First-principles data

Al6CuPtNi2Co2 (Pmm2, orthorhombic) was studied in r²SCAN (remark: doubtful: it includes the strain energy of another functional's geometry), where its mixing energy relative to Co2Ni3CuAl6 and Co2Pt3CuAl6 in the Pmm2 structure equals -7.850 meV per atom.